First-principles data

4H-SiC (space group #186), pair made of a vanadium-on-Si substitution and a C vacancy, 4H polytype, charge -2, spin 1/2, on the hexagonal site of C and the quasi-cubic site of Si, about Cs symmetry, nucleus: V with 3 C at 2.12 to 2.26 Å and 3 Si at 2.49 to 2.59 Å, part of the defect and with the most spin by HSE06 (remark: transition-metal guests' couplings missed their lab check; the orbital term is left out, and may be large) => isotropic hyperfine constant a_iso of vanadium-51 -95.1 MHz, axial anisotropy (A∥ − A_iso)/2 of the ⁵¹V hyperfine tensor -70.3 MHz
beta-Si3N4 (space group P63/m), vanadium (V, which isn't a vacancy) on Si's site, charge 0, spin 1/2, about Cs symmetry, nucleus: V with 4 N at 1.84 to 1.87 Å, part of the defect and with the most spin by PBEsol on HSE06 geometries (remark: transition-metal guests' couplings missed their lab check; the orbital term is left out, and may be large) => isotropic hyperfine constant a_iso of vanadium-51 -75.8 MHz, axial anisotropy (A∥ − A_iso)/2 of the ⁵¹V hyperfine tensor 90.4 MHz